* clean ruthenium (0001) surface, dicarbonyl(cyclopentadienyl)cobalt adsorbed on a full inhibitor layer of bis(dimethylamino)dimethylsilane (bound by SiMe2(NMe2)2 → SiC6H17N2* + ½ H2; 1.9 per nm²), less one molecule per cell,, 1.57 nm² supercell: r²SCAN+rVV10 shortest distance from the molecule's C to the surface's Ru 2.07 Å, height of the precursor's Co above the undisturbed layer's top heavy atom -2.4 Å, net Bader charge of the adsorbed molecule -1.32 e